HSE06-D3//r2SCAN+rVV10 predicts that acetylacetone (enol) adsorbed on bare amorphous Al2O3 (coverage 0.90 per nm², reacted: split into C5H7O2 (on Al) and H (on O), 1 O-H bond opened) (remark: not checked against measurements; one small patch, and a learned potential made the glass; other products may be lower) has a reactive adsorption energy E_ads vs. gas-phase adsorbate (more negative = stronger binding) of -2.97 eV.